LAK on r²SCAN geometries predicts that a Zn atom (bonded to 3 O; to 4 O without the defect; 3.16 Å from the defect) at an O vacancy holding two H (charge 0; as two H on metals; the missing O was bonded to 1 In and 3 Zn; nearest metals Zn at 1.8 Å, In at 1.9 Å, Zn at 2.0 Å, Zn at 3.2 Å and Zn at 3.2 Å) in amorphous InGaZnO4 with a low mass density of 4.75 g cm⁻³ (remark: such values missed their lab check; a learned potential made the glass; includes a lasting rearrangement of the glass) has a ⁶⁷Zn C_Q of 46.6 MHz.
DFT (PBEsol) gives the band of the scissor of NH2 bonded to Al (the higher in wavenumber of 2 such; 2 modes per cell) at the reacting site after the step N-H* + N-Hf(NH2)3* → (N)2Hf(NH2)2* + NH3 (earlier: HfCl4 binds at N-H and loses Cl as HCl, then NH3 replaces the grafted group's Cl with NH2, releasing HCl (three times)) on (10-10) surface of AlN with one NH2 group bonded to each outermost aluminum and one hydrogen atom to each outermost nitrogen (0.9 nm² supercell) (remark: not checked against measurements; the product may have lower forms) an out-of-plane IR intensity per cell of 15 km/mol.
r²SCAN+rVV10 on r²SCAN geometries gives a single Rh interstitial in low-density amorphous SiO2 (q = 0, mean over supercells) (remark: not checked against measurements; the glass is a bond-switching model) a ΔE‡ for 10 Å migration from the lowest-energy site of 1.28 eV.
r²SCAN ΔSCF gives an O atom (of a hydroxyl; neighbours Zn at 1.98 Å (which has 4 O), Zn at 2.15 Å (5 O), In at 2.33 Å (6 O); H at 0.983 Å; 0.98 Å from the defect) at interstitial H (charge +1; as a hydroxyl; nearest metals Zn at 2.4 Å, Zn at 2.4 Å, Zn at 2.5 Å, In at 2.8 Å and Ga at 2.8 Å) in amorphous In-Ga-Zn oxide (In:Ga:Zn = 1:3:6) (remark: a learned potential made the glass; includes a lasting rearrangement of the glass; without the cell's charged background, about 0.2 eV higher per unit of positive charge) an O 1s core-level binding energy shift relative to the O average in the defect-free film of 1.33 eV.
PBEsol ΔSCF on r²SCAN+rVV10 geometries predicts that a C atom (bonded to 3 H and C; one of 12 alike) of intact adsorbed Hf(OtBu)4 on amorphous Al2O3 with 7.2 OH per nm² (coverage 0.45 per nm²) (remark: not checked against measurements; one small patch, and a learned potential made the glass; the surface is metastable, as it has a lower form; partly dissociated, with a bond stretched by over 18%; a bond of the surface opens) has a core-level C 1s binding-energy shift (relative to C bonded to 3 H and C in gaseous Hf(OtBu)4) of -0.56 eV.
HSE06 on r²SCAN geometries gives an In atom (bonded to 6 O at 2.11 to 2.29 Å) in amorphous In-Ga-O with In:Ga = 1:2 (quenched sample no. 7, free of defects) (remark: such values missed their lab check, which had only other elements; a learned potential made the glass) a ¹¹⁵In nuclear quadrupole coupling constant (C_Q) of 112 MHz.
RPBE//rev-vdW-DF2 predicts that adsorbed CH3C(O)CHC(CH2)O → adsorbed CH3CCHC(CH2)O + adsorbed O on θ-CuAl2(101) with Al/Cu termination (remark: not checked against measurements) has a Δ_rE for separately adsorbed species of -0.52 eV.
r²SCAN+rVV10 predicts that a capacitor at V = 0 (film: wurtzite Al0.86Sc0.14N (0001), both electrodes: TaN (111) with Ta termination) (8-cation-plane alloy film, zigzag-chain minority-cation order, TaN (rock salt) strained to match, abrupt contacts, single-domain state, planes indexed from the contact P points away from) (remark: not checked against measurements; an electrode reconstructed) has an out-of-plane polar shift between the cation and anion sublattices at cation layer 7 of 0.58 Å and an out-of-plane polar shift between the cation and anion sublattices at cation layer 8 of 0.58 Å.
r²SCAN+rVV10 predicts that a C atom (bonded to H, O and C, and to N of the surface) of intact adsorbed MeCHO on amorphous Si2N2O with surface densities of 1.7 NH2, 3.4 OH and 3.4 NH per nm² (surface coverage 0.85 nm⁻²) (remark: one small patch, and a learned potential made the glass; the surface is metastable, as it has a lower form; at best metastable, as a reacted form is lower) has a C–H bond length of 1.09 Å, a C–O bond length of 1.42 Å, a r(C-C) of 1.51 Å, a C(adsorbate)-N(surface) bond distance of 1.47 Å and a height relative to the topmost heavy atom of the surface before adsorption of 0.4 Å.
DFT (r2SCAN) gives an In atom (bonded to 6 O; 3.81 Å from the defect) at an O vacancy (charge +2; the missing O was bonded to 4 In; nearest metals In at 2.2 Å, In at 2.4 Å, In at 2.6 Å, In at 2.7 Å and In at 3.5 Å) in amorphous In-Ga oxide (In:Ga = 2:1) (remark: such values missed their lab check, which had only other elements; a learned potential made the glass) a ¹¹⁵In nuclear quadrupole coupling constant (C_Q) of 207 MHz and an asymmetry parameter of the nuclear quadrupole interaction of 0.75.
r²SCAN ΔSCF on r²SCAN+rVV10 geometries gives a Si atom (in Cl5Si2; bonded to 2 Cl and Si, and to As of the surface) of reacted Si2Cl6 (split into Cl5Si2 (on As) and Cl (on Ga)) on GaAs(110) (clean surface) (surface coverage 0.74 nm⁻²) (remark: not checked against measurements; other products may be lower) a Si 2p3/2 core-level shift (CLS) from the line of Si with bonds to 3 Cl and to Si in gas-phase Si2Cl6 of -2.17 eV, an initial-state contribution to the Si 2p3/2 core-level shift relative to Si bonded to 3 Cl and Si in gas-phase Si2Cl6 of -0.21 eV and a final-state contribution to the Si 2p3/2 core-level shift relative to Si bonded to 3 Cl and Si in gas-phase Si2Cl6 of -1.96 eV.
DFT (r2SCAN) gives As at the Cu(111)/β-Si3N4(0001) coincidence interface (1 solute per 0.50 nm², 9:1 surface unit cell match, twist angle 0°, Si3N4 strain -0.3% and -0.3%) (remark: not checked against measurements; an idealized interface, with no sites tried inside the Si3N4; the conductor would break within itself first; the fracture surfaces are metastable; holds only for this coverage, as the guest rebuilds the face; includes a transfer of charge that parted faces wouldn't have) a surface segregation energy, substitutional solute in bulk Cu to the Si3N4 fracture surface, negative if bound of -0.58 eV.
RPBE on rescaled rev-vdW-DF2 geometries gives N diffusion into the Ti(0001) surface (1.9 N atoms per nm², from the lowest-energy adsorption site to the lowest-energy subsurface site at depth ≤ 2.15 Å) (remark: the same calculation in rev-vdW-DF2 missed its lab check; magnetic, but relaxed without spin) an overall electronic energy barrier (w/o ZPVE) of 0.71 eV.
r²SCAN+rVV10 predicts that perovskite BaTiO3 with 3 Nd for Ba and 3 Al for Ti in 8 formula units (one quasi-random cell, stress-free, space group P1) (remark: not checked against measurements) has an average distance from Al to its bonded neighbors of 1.946 Å, a minimum bond length around Al of 1.909 Å, an effective coordination number of Al of 6, a maximum deviation of aluminum from its ideal crystallographic position of 0.03 Å and a maximum deviation of oxygen from its ideal crystallographic position of 0.18 Å.
HSE06 at r²SCAN's lattice gives a V_B-H_i pair in cubic boron nitride (charge -2, C3v symmetry, local vibrational mode: the only one, mainly a stretch of N-H) a harmonic vibrational frequency of 2902 cm-1.
DFT (r2SCAN) gives a free-standing 0.62 nm diameter [100] nanowire of TaC [Fm-3m] (12 atoms per repeat, as Ta6C6) (remark: this method missed its lab check on elements' work functions) an electron work function of 3.30 eV.